At the DFT (PBEsol) level, CaSrNb₂O₆ (space group P4/mmm, tetragonal) shows an isotropic shear modulus μ (Hill approximation) of 77.70 GPa, a Young's modulus (Voigt–Reuss–Hill average) of 205.3 GPa, an elastic modulus C11 of 394.8 GPa, an elastic modulus C12 of 87.38 GPa, an elastic modulus C13 of 91.15 GPa and an elastic modulus C33 of 390.2 GPa.